## orthorhombic Hf2ZrVO8 (Cmmm, #65), -1.2% biaxial strain in the (001) plane
vdW-DF results
calculated electronic band gap: 0.0 eV

## rhombohedral ScInO3 (R32, #155), at 8 GPa
optB88-vdW results
calculated electronic band gap: 3.2 eV